DFT results

Task: estimate the PET-OMat-S (machine-learned potential) result for LaY4 (space group Cmmm).
Answer: θ_D from the mean sound velocity 192.0 K

Task: estimate the r2SCAN meta-GGA result for Ca4As2HBr (space group R-3m).
Answer: θ_D from the mean sound velocity 267.5 K